compound  functional  remark  result
O vacancy holding two H in amorphous In-Ga oxide (In:Ga = 1:2)  HISS  a learned potential made the glass; not checked against measurements  standard deviation over sites of the reaction energy per H for filling the vacancy from H2 gas, charge state 0 empty and 0 filled, Fermi level at the CBM 0.20 eV; standard deviation over sites of the reaction energy per H for filling the vacancy from H2 gas, charge state +2 empty and 0 filled, Fermi level at the CBM 0.50 eV
an O vacancy holding two H in amorphous Ga2O3  HSE  a learned potential made the glass; not checked against measurements  standard deviation over sites of the reaction energy per H for filling the vacancy from H2 gas, charge state 0 empty and 0 filled, Fermi level at the CBM 0.07 eV; standard deviation over sites of the reaction energy per H for filling the vacancy from H2 gas, charge state +2 empty and 0 filled, Fermi level at the CBM 0.40 eV
O vacancy holding two H in amorphous In-Ga-Zn oxide (In:Ga:Zn = 2:3:1)  r²SCAN  a learned potential made the glass; not checked against measurements  standard deviation over sites of the reaction energy per H for filling the vacancy from H2 gas, charge state 0 empty and 0 filled, Fermi level at the CBM 0.17 eV; standard deviation over sites of the reaction energy per H for filling the vacancy from H2 gas, charge state +2 empty and 0 filled, Fermi level at the CBM 0.40 eV
V_O containing one H in amorphous In_5Ga_1Zn_6O_x  HISS  a learned potential made the glass; not checked against measurements  standard deviation over sites of the reaction energy per H for filling the vacancy from H2 gas, charge state 0 empty and +1 filled, Fermi level at the CBM 0.40 eV; standard deviation over sites of the reaction energy per H for filling the vacancy from H2 gas, charge state +2 empty and +1 filled, Fermi level at the CBM 0.54 eV
V_O filled by one H in amorphous Ga-Zn-O, Ga:Zn = 1:1  HISS  a learned potential made the glass; not checked against measurements  standard deviation over sites of the reaction energy per H for filling the vacancy from H2 gas, charge state 0 empty and +1 filled, Fermi level at the CBM 0.32 eV; standard deviation over sites of the reaction energy per H for filling the vacancy from H2 gas, charge state +2 empty and +1 filled, Fermi level at the CBM 0.65 eV
an O vacancy holding one H in amorphous In-Ga-Zn oxide (In:Ga:Zn = 5:1:3)  r²SCAN  a learned potential made the glass; not checked against measurements  standard deviation over sites of the reaction energy per H for filling the vacancy from H2 gas, charge state 0 empty and +1 filled, Fermi level at the CBM 0.29 eV; standard deviation over sites of the reaction energy per H for filling the vacancy from H2 gas, charge state +2 empty and +1 filled, Fermi level at the CBM 0.31 eV
V_O filled by one H in amorphous In-Ga-O, In:Ga = 1:1  HISS  a learned potential made the glass; not checked against measurements  standard deviation over sites of the reaction energy per H for filling the vacancy from H2 gas, charge state 0 empty and +1 filled, Fermi level at the CBM 0.46 eV; standard deviation over sites of the reaction energy per H for filling the vacancy from H2 gas, charge state +2 empty and +1 filled, Fermi level at the CBM 0.58 eV
an O vacancy holding two H in amorphous In-Ga oxide (In:Ga = 1:5)  r²SCAN  a learned potential made the glass; not checked against measurements  standard deviation over sites of the reaction energy per H for filling the vacancy from H2 gas, charge state 0 empty and 0 filled, Fermi level at the CBM 0.10 eV; standard deviation over sites of the reaction energy per H for filling the vacancy from H2 gas, charge state +2 empty and 0 filled, Fermi level at the CBM 0.40 eV
an O vacancy holding one H in amorphous InGaZnO4  HSE06 (relaxed in HSE06)  a learned potential made the glass; not checked against measurements  standard deviation over sites of the reaction energy per H for filling the vacancy from H2 gas, charge state 0 empty and +1 filled, Fermi level at the CBM 0.35 eV; standard deviation over sites of the reaction energy per H for filling the vacancy from H2 gas, charge state +2 empty and +1 filled, Fermi level at the CBM 0.43 eV
V_O containing one H in amorphous In_3Ga_2Zn_1O_x  r²SCAN  a learned potential made the glass; not checked against measurements  standard deviation over sites of the reaction energy per H for filling the vacancy from H2 gas, charge state 0 empty and +1 filled, Fermi level at the CBM 0.35 eV; standard deviation over sites of the reaction energy per H for filling the vacancy from H2 gas, charge state +2 empty and +1 filled, Fermi level at the CBM 0.34 eV
an O vacancy holding two H in amorphous In-Ga-Zn oxide (In:Ga:Zn = 2:1:2)  HISS  a learned potential made the glass; not checked against measurements  standard deviation over sites of the reaction energy per H for filling the vacancy from H2 gas, charge state 0 empty and 0 filled, Fermi level at the CBM 0.25 eV; standard deviation over sites of the reaction energy per H for filling the vacancy from H2 gas, charge state +2 empty and 0 filled, Fermi level at the CBM 0.32 eV
O vacancy holding two H in amorphous In-Ga oxide (In:Ga = 2:1)  HSE  a learned potential made the glass; not checked against measurements; only 4 of 8 sites gave a value  standard deviation over sites of the reaction energy per H for filling the vacancy from H2 gas, charge state 0 empty and 0 filled, Fermi level at the CBM 0.21 eV; standard deviation over sites of the reaction energy per H for filling the vacancy from H2 gas, charge state +2 empty and 0 filled, Fermi level at the CBM 0.19 eV
O vacancy holding two H in amorphous In-Ga-Zn oxide (In:Ga:Zn = 1:2:1)  HSE06 (relaxed in HSE06)  a learned potential made the glass; not checked against measurements  standard deviation over sites of the reaction energy per H for filling the vacancy from H2 gas, charge state 0 empty and 0 filled, Fermi level at the CBM 0.13 eV; standard deviation over sites of the reaction energy per H for filling the vacancy from H2 gas, charge state +2 empty and 0 filled, Fermi level at the CBM 0.27 eV